A Cl atom (in C3H8ClOSi; bonded to Si; accepting an H bond from O) of the adsorbed product of the step O-Si(nPr)Cl2* + H2O → O-Si(nPr)Cl(OH)* + HCl (earlier: Si(nPr)Cl3 binds at O-H and loses Cl as HCl) on amorphous SiO2 with 4.1 OH groups/nm² (adsorbed at an areal density of 0.69/nm²) was studied in HSE06 ΔSCF on r²SCAN+rVV10 geometries (remark: its lab check passed, but had no case like this; one small patch, and a learned potential made the glass; the surface is metastable, as it has a lower form; the product may have lower forms), where its EB(Cl 2p3/2) (adsorbate-free surface E_vac = 0, calibrated to one experimental line) equals 205.57 eV.
The reaction O-H* + hexyne → O-(hexyne·H)* (hexyne = 3-hexyne) on amorphous Al2O3 with 7.2 OH/nm² (1.11 nm² supercell, gas pressure 10 Pa) was studied in transition-state theory on HSE06-D3(BJ)//r²SCAN+rVV10 (remark: r2SCAN+rVV10 missed its lab check on sticking probabilities; a lower path may exist; includes a surface proton's move; one patch of a glass that a learned potential made; the product can fall back, so it assumes a further step that takes 1 s; the slab has a lower form), where its log10 of the net turnover frequency in s⁻¹ at 150 °C, neglecting competing reactions equals -13.6, its log10 of the net turnover frequency in s⁻¹ at 250 °C, neglecting competing reactions equals -11.3, its log10 of the net turnover frequency in s⁻¹ at 350 °C, neglecting competing reactions equals -10.2 and its log10 of the net turnover frequency in s⁻¹ at 450 °C, neglecting competing reactions equals -10.7.
Vacancies created by randomly removing Ti atoms in titanium(IV) carbide (Fm-3m) (Ti-site fraction 6%, overall site fraction 2.9/100) was studied in r²SCAN on PBEsol geometries, where its estimated relative weight of Ti states in the Fermi-level PDOS equals 53 % and its estimated relative weight of C states in the Fermi-level PDOS equals 47 %.
Within ωB97M-V//ωB97X-D3(BJ), the LaClBr⁻ + Cl dissociation channel of isolated LaCl2Br⁻ (remark: not checked against measurements) is found to have an energy change on dissociation at 0 K of 5.48 eV.